With scalar-relativistic ωB97M-V, we obtain for an isolated Al⁰–Se⁰ atom pair (lowest electronic state found, head-on collision, by centre-of-mass energy) (remark: not checked against measurements) a distance of closest approach (at 1000 eV) of 0.4815 Å and a distance of closest approach (at 3000 eV) of 0.3173 Å.

Calculations on an isolated pair of neutral Pd and Sn atoms (lowest electronic state found, head-on collision, by centre-of-mass energy) with scalar-relativistic Hartree-Fock (remark: not checked against measurements) yield a distance of closest approach (at 1 eV) of 2.080 Å, a distance of closest approach (at 3 eV) of 1.951 Å, a distance of closest approach (at 10 eV) of 1.731 Å, a distance of closest approach (at 30 eV) of 1.498 Å, a distance of closest approach (at 100 eV) of 1.228 Å and a distance of closest approach (at 300 eV) of 0.969 Å.

Calculations on an isolated pair of neutral P and Ni atoms (lowest electronic state found, head-on collision, by centre-of-mass energy) with scalar-relativistic MP2 (remark: not checked against measurements; less sure, as one determinant describes the pair poorly; far from CCSD(T), as second order isn't enough) yield a distance of closest approach (at 1 eV) of 1.514 Å and a distance of closest approach (at 3 eV) of 1.422 Å.

With scalar-relativistic MP2, we obtain for an isolated S⁰–Pb⁰ atom pair (lowest electronic state found, head-on collision, by centre-of-mass energy) (remark: not checked against measurements; lacks spin-orbit coupling, which matters here) a distance of closest approach (at 1 eV) of 1.765 Å, a distance of closest approach (at 3 eV) of 1.709 Å, a distance of closest approach (at 10 eV) of 1.577 Å, a distance of closest approach (at 30 eV) of 1.377 Å and a distance of closest approach (at 100 eV) of 1.101 Å.